Calculated properties

Cs2AuAs [P3121] / r2SCAN / energy of formation: -0.58 eV/atom
ZrAl [R-3m] / r2SCAN / energy of formation: -0.54 eV/atom; vs measured: ZrAl (Cmcm): formation enthalpy -85 kJ/mol
Cs3Tl2Cl5 [P-1] / r2SCAN+rVV10 / energy of formation: -1.87 eV/atom
Sc2Mn3Os [P63/mmc] / r2SCAN / energy of formation: -0.29 eV/atom